r2SCAN+U gives the (010) surface of Sr5Cr3O12F [No. 173] an adsorption energy of H2O on a metal or metalloid ion of -0.79 eV, an adsorption energy of NH3 on a metal or metalloid ion of -0.69 eV and an adsorption energy of H2O on a metal or metalloid ion less that of NH3 of -0.10 eV.
DD-RSH-CAM with spin-orbit coupling predicts that Ag2HgGeSe2S2 [No. 5] has a calculated excess of the least direct gap over the band gap by DD-RSH-CAM of 0.00 eV.
r2SCAN gives LiZrPd6 [No. 225] a density of 9.98 g/cm³, an energy above competing phases of 53 meV/atom, a cohesive energy of 4.50 eV/atom and a states at Fermi level of 0.94 per eV per atom.
r2SCAN gives ZnTi6N4 [No. 63] a shear modulus of 128 GPa and a Young's modulus of 320 GPa.
r2SCAN+rVV10 predicts that PbZrO4 [No. 13] has a density of 7.70 g/cm³, an energy above competing phases of 39 meV/atom and a cohesive energy of 5.76 eV/atom.
HSE06 predicts that strontium zirconium trioxide [No. 160] has a calculated least direct gap of 5.41 eV.
band alignment in G0W0 (on r2SCAN's bands) gives the (100) surface of lanthanum stannate pyrochlore an ionisation energy by G0W0 of 5.93 eV and an electron affinity by G0W0 of 0.95 eV.
r2SCAN predicts that Hf2Co [No. 227] has a magnetic moment of 0.00 μB per atom.
r2SCAN gives Er2CoAl4Ge2 [No. 139] a formation energy of -0.68 eV per atom.
HSE06 gives cubic barium metastannate a complexity factor of the electrons in HSE06 of 1, an electron mass in HSE06, in the lightest direction of 0.21 mₑ, an electron mass in HSE06, in the heaviest direction of 0.21 mₑ, an assured complexity factor of the electrons in HSE06 of 1, an assured density-of-states mass of the electrons in HSE06 of 0.20 mₑ and a least vertical distance from the electrons' band to the next, near its edge, in HSE06, up to 5 eV of 4.01 eV.
r2SCAN predicts that a dilute Sn impurity in Nb3AlC [No. 63] has a heat of solution of Sn of -0.08 eV, a heat of solution of Sn at saturation of 0.29 eV and a change of volume by one atom of Sn of 5.0 Å³.
r2SCAN predicts that Sc9Al3O2 [P-3m1] has a formation energy of -1.18 eV per atom.
r2SCAN predicts that the (33-1) surface of HgZn2Te3 [No. 9] has a surface energy of 0.26 J/m².
r2SCAN gives 6H-Ba3ZnIr2O9 (face: (1 0 0)) a surface energy of the lowest termination of (100) of 0.63 J/m² and a work function of the lowest termination of (100) of 3.57 eV.
a calculation of effective masses (r2SCAN on HSE06's structure, without spin-orbit coupling) gives La3MgAlS7 [No. 173] a distance from the electrons' edge to the other spin's of 0.00 eV, an electrons' distance to the next band at their edge of 0.41 eV, a holes' least distance to the next band, among the states near their edge of 0.00 eV, a hole mass in the lightest direction of 1.22 mₑ, a hole mass in the heaviest direction of 1.36 mₑ and a distance from the holes' edge to the other spin's of 0.00 eV.
HSE06 predicts that ZnAlAsS [No. 31] has a calculated band gap of 2.56 eV.
r2SCAN predicts that the (110) surface of Fe5Ga3 [No. 65] has a surface energy of 1.62 J/m².
r2SCAN gives CoNi3Ge4 [No. 6] a formation energy of -0.22 eV per atom.
r2SCAN+rVV10 gives LuCoSn [No. 62] a largest atomic moment of 1.46 μB, a magnetisation of 0.00 T, a size of the spin polarisation at Fermi level of 0.00 % and a lead of parallel spins over the best other order of -64 meV per magnetic atom.
r2SCAN+rVV10 predicts that YSiSe3 [No. 14] has a magnetic moment of 0.00 μB per atom.
r2SCAN predicts that interstitial Ga in Zr4N5 [No. 12] (remark: with one Zr atom pushed out of its site) has a volume that one added Ga atom takes up of -2.2 Å³.
r2SCAN+rVV10 predicts that Ca3Ti2O7 [Cmc21] has a shear modulus of 81 GPa and a Young's modulus of 209 GPa.
r2SCAN gives Fe9Al15O32 [No. 12] (remark: the magnetic order is undecided) a largest atomic moment of 3.48 μB, a magnetisation of 0.00 T and a lead of parallel spins over the best other order of -29 meV per magnetic atom.
r2SCAN gives the (110) surface of Sr2ZnN2 [No. 139] a surface energy of 0.59 J/m².